Computed values

* ZnMgSe2 (P-4m2, no. 115), As interstitial, alloy with ordered site occupancies, growth conditions best suited to forming the defect, μ_As − μ_As(elemental) = 0 eV: r2SCAN+rVV10 with HSE06 band edges (remark: a lower state may be missing; the guest may have taken a host atom's site; an unsure finite-size correction; not checked against measurements) formation energy at the VBM for charge state +3 0.31 eV
* Cl loss from adsorbed CoCl2 to give CoCl* and Cl* on the Al/Co termination of CoAl(110) in the presence of preadsorbed Co (17.6 atoms nm⁻²), in-plane cell area 0.91 nm²: RPBE//rev-vdW-DF2 (remark: may include the slab's own magnetism; it may split as it lands; the barrier may be too high, as the path starts above the reactants' lowest state) barrier height from the adsorbed reactant to the transition state 0.46 eV